DFT results

crystal, space group, method, calculated E_g (direct) [eV]
ZnHfF6, Fm-3m, GGA-PBEsol, 6.565